Simulation summary

formula & symmetry & theory & ⟨q$_{Bader}$⟩(Bi) [e] & ⟨q$_{Bader}$⟩(Al) [e] & ⟨q$_{Bader}$⟩(As) [e] & ⟨q$_{Bader}$⟩(O) [e] \\
\hline
BiAlAsO6 & P-31c & r2SCAN meta-GGA & 2.31 & 2.59 & 2.90 & -1.30 \\